r²SCAN gives CaYAg6 [C2/m] a states at the Fermi level of 0.44 per eV per atom.
r2SCAN+rVV10 gives BaCu2AlSe4 [I222] a reflectance (450 nm) of 21 %, a reflectance (550 nm) of 17 %, a reflectance (633 nm) of 15 % and a reflectance (650 nm) of 14 %.
r²SCAN predicts that ScTi4Pt5 [P4/mmm] has an interband ε2 (0.5 eV) of 27, an interband ε2 (0.75 eV) of 26, an interband ε2 (1 eV) of 33, an interband ε2 (1.25 eV) of 45, an interband ε2 (1.5 eV) of 33 and an interband ε2 (2 eV) of 20.
r²SCAN predicts that LaPdGa3 [I-4m2] has a mean Bader basin volume (La) of 22.5 Å³, a mean Bader basin volume (Pd) of 21.5 Å³ and a mean Bader basin volume (Ga) of 18.1 Å³.
r²SCAN gives Y3Pd4Zn7 [C2/m] a reflectance (450 nm) of 54 %, a reflectance (550 nm) of 64 %, a reflectance (633 nm) of 67 % and a reflectance (650 nm) of 68 %.
r2SCAN+U predicts that ZnTiMo(PO4)3 [R3c] has a mean Bader charge (Zn) of 1.48 e, a mean Bader charge (Ti) of 2.47 e, a mean Bader charge (Mo) of 2.13 e, a mean Bader charge (P) of 3.90 e and a mean Bader charge (O) of -1.48 e.
r2SCAN+U predicts that Rb2SrU2O7 [I4/mmm] has an electron density of states mass of 12 m_e, an effective density of conduction states at 300 K of 1.1e+21 per cm³, a distance to the next conduction band of its spin of 0.00 eV, a hole density of states mass of 37 m_e, an effective density of valence states at 300 K of 5.7e+21 per cm³ and a distance to the next valence band of its spin of 0.00 eV.
r²SCAN gives W3MoAl [C2/m] a mean Bader charge (W) of -0.38 e, a mean Bader charge (Mo) of -0.15 e and a mean Bader charge (Al) of 1.29 e.
r²SCAN gives Ni2FeS4 [Fd-3m] a field gradient's asymmetry (S) of 0.00, a quadrupole coupling size (S) of 1.29 MHz and a highest NQR line (S) of 0.645 MHz.
r²SCAN gives HfCo4In [F-43m] a net moment of 1.07 μB per atom.
r2SCAN+rVV10 gives C8H11N9O5 [P21/m] a hole mass (along c) of 4.5 m_e, a hole mass (along b) of 8.7 m_e and a hole mass (normal to the bc plane) of 32 m_e.
r2SCAN+rVV10 gives C20H20CoN2O8 [P-1] an energy of formation of -0.36 eV per atom.
r²SCAN gives Zr3Ge [P42/n] an energy of formation of -0.60 eV per atom.
r2SCAN+rVV10 predicts that Sb2Se2S [R-3m] has a bulk modulus of 36 GPa.
r²SCAN predicts that Mg5AgIn2 [Imm2] has a mean Bader basin volume (Mg) of 9.1 Å³, a mean Bader basin volume (Ag) of 40.5 Å³ and a mean Bader basin volume (In) of 42.4 Å³.
r²SCAN gives MgZrIr2 [Fm-3m] an electrons per atom (filled shells, Zr 4d) of 3.1, a band centre from the Fermi level (filled shells, Zr 4d) of -3.55 eV, an electrons per atom (filled shells, Ir 5d) of 8.2 and a band centre from the Fermi level (filled shells, Ir 5d) of -3.23 eV.
r²SCAN predicts that Zr2TiNiPd3As4 [Pm] has a mean Bader charge (Zr) of 1.67 e, a mean Bader charge (Ti) of 1.45 e, a mean Bader charge (Ni) of -0.15 e, a mean Bader charge (Pd) of -0.44 e and a mean Bader charge (As) of -0.83 e.
r²SCAN gives HfNb3C4 [Cmmm] an interband ε2 (0.5 eV) of 56, an interband ε2 (0.75 eV) of 20, an interband ε2 (1 eV) of 12, an interband ε2 (1.25 eV) of 11, an interband ε2 (1.5 eV) of 10 and an interband ε2 (2 eV) of 8.8.
r²SCAN gives Ta8W [I4/mmm] a unscreened plasma energy of free electrons of 6.85 eV, a least unscreened plasma energy over polarisations of 6.17 eV, a lowest plasmon of 22.87 eV, a plasmonic quality −ε1/ε2 at 633 nm of 0.22, a sunlight absorbed by an opaque piece of 33 % and a daylight through a 10 nm film of 37 %.
r²SCAN gives KLiCd3O4 [Cm] an electrons per atom (filled shells, K 3p) of 5.9, a band centre from the valence band top (filled shells, K 3p) of -12.35 eV, an electrons per atom (filled shells, Cd 4d) of 9.9, a band centre from the valence band top (filled shells, Cd 4d) of -6.59 eV, an electrons per atom (filled shells, O 2p) of 5.3 and a band centre from the valence band top (filled shells, O 2p) of -1.57 eV.
r²SCAN gives La2PdGe3 [Imm2] an interband ε2 (3 eV) of 15 and an interband ε2 (5 eV) of 8.7.
r2SCAN+U gives Lu2CuPo2O6(SO4)2 [P-1] an energy of formation of -2.04 eV per atom.
r2SCAN+rVV10 predicts that TlNb2PS10 [Pc] has a mean Bader charge (Tl) of 0.69 e, a mean Bader charge (Nb) of 1.72 e, a mean Bader charge (P) of 1.69 e and a mean Bader charge (S) of -0.58 e.
r2SCAN+rVV10 predicts that C10H10Br2Cl6N2Sn [P21/c] has an electron density of states mass of 2.3 m_e, an effective density of conduction states at 300 K of 8.5e+19 per cm³, a distance to the next conduction band of 0.00 eV, a hole mass of 12 m_e, a hole density of states mass of 10 m_e and an effective density of valence states at 300 K of 8.5e+20 per cm³.